Simulation summary

With DFT (LDA), we obtain for a neutral In monovacancy (site 2 of 4) in AsGa$_{3}$In$_{4}$P$_{6}$ (space group Cm) (28-atom cell, chemical potentials of the pure elements) (remark: doubtful: it includes the strain energy of another functional's geometry) a formation energy of 4.29 eV.
Calculations on a neutral Ti monovacancy (next to 6 N) in CN$_{2}$Ti$_{3}$ (space group P$\bar{3}$m1) (24-atom cell, chemical potentials of the pure elements) with DFT-PBE yield a formation energy of 3.96 eV.
Calculations on the (11$\bar{2}$0) surface plane of CaGa$_{2}$ (space group P6$_{3}$/mmc) (slab thickness = 4.5 Å) with DFT-PBE yield a mean distance to the nearest neighbour of 2.738 Å, a distance between the film's outermost nuclei of 2.554 Å and a shortest distance between two atoms of 2.582 Å.
With DFT-PBE, we obtain for the (010) surface plane of Au$_{2}$O$_{3}$ (space group Fdd2) (slab thickness = 12.8 Å) an electron affinity of 6.24 eV.
Calculations on CrVS4 (space group P-6m2) with DFT (LDA) yield a density of states within about 0.4 eV of the Fermi level of 0.414 states/eV per atom and a largest spin moment on one atom of 0.003 μB.
With PBE+D3(BJ), we obtain for ordered Hf$_{0.5}$Ti$_{0.5}$Se$_{2}$ (space group C2/m) a lattice constant a of 13.46 Å, a lattice constant b of 3.604 Å, a lattice constant c of 6.243 Å, a density of 6.703 g/cm³, a mean distance to the nearest neighbour of 2.583 Å and a β of the conventional cell of 117.5 °.
Calculations on a P atom occupying a S lattice site (site 2 of 2) in Ge$_{4}$S$_{2}$SeTe (space group Pm) (25% P doping) with rev-vdW-DF2 yield a lattice constant a of 4.290 Å, a lattice constant b of 3.838 Å, a lattice constant c of 11.32 Å, a mean distance from the doped site to its 3 nearest neighbours of 2.445 Å and a change in volume per atom of -1.084 %.
Calculations on InGa2N3 (space group Cm) with DFT-PBE yield a mean distance from Ga to its 4 nearest neighbours of 1.988 Å.
With DFT-PBEsol, we obtain for Ba$_{3}$BiSbSr (space group Imm2) a volume of 41.5 Å³/atom.
Calculations on a two-dimensional structure of CrO$_{6}$Te (space group Pm) (1-layer-thick film) with DFT-HSE06 yield a calculated band gap of 2.62 eV.
With WC, we obtain for the (110) surface plane of cubic CrN (slab thickness = 4.3 Å) (remark: not the ground state; doubtful: it includes the strain energy of another functional's geometry) a surface energy of 2.33 J/m2.
With PBEsol+D3(BJ), we obtain for the (010) surface plane of Ge$_{2}$Na$_{6}$Zn (space group C2/m) (slab thickness = 5.2 Å) (remark: doubtful) a work function of 2.37 eV.
Calculations on a neutral Ta antisite on the Co site in ordered Ta$_{0.5}$Nb$_{0.5}$Co$_{2}$ (space group F$\bar{4}$3m) (periodic cell with 24 atoms) with DFT-PBE (remark: doubtful) yield a net spin moment of the cell of 0.016 μB.
With DFT-PBE, we obtain for ordered Ta$_{0.75}$Nb$_{0.25}$P (space group C2) a formation energy of -0.98 eV/atom.
With GW (G0W0 from PBE), we obtain for AlGa$_{2}$In$_{2}$N$_{6}$Sc (space group P1) a calculated band gap of 2.99 eV.
With DFT-PBE, we obtain for the (11$\bar{2}$0) surface plane of Cd$_{2}$HgSeTe$_{2}$ (space group P3m1) (slab thickness = 6.7 Å) (remark: doubtful: it includes the strain energy of another functional's geometry) a surface energy of 0.18 J/m2.